First-principles data

| Crystal | System | Method | Remark | Result |
|---|---|---|---|---|
| alpha-AlF3 | As_i center | HSE06 hybrid DFT | this charge state isn't settled | nearest-neighbour As–F distance, charge state +3 1.98 Å; nearest-neighbour As–F distance, charge state +2 2.07 Å; nearest-neighbour As–F distance, charge state +1 2.11 Å; nearest-neighbour As–F distance, charge state -1 1.88 Å |
| sellaite (MgF2) | As_Mg center | r2SCAN meta-GGA | - | nearest-neighbour As–F distance, charge state -1 2.12 Å; off-center displacement of As (charge state -1) 0.02 Å; nearest-neighbour As–F distance, charge state -2 1.99 Å; off-center displacement of As (charge state -2) 1.11 Å; nearest-neighbour As–F distance, charge state -3 1.99 Å; off-center displacement of As (charge state -3) 1.23 Å |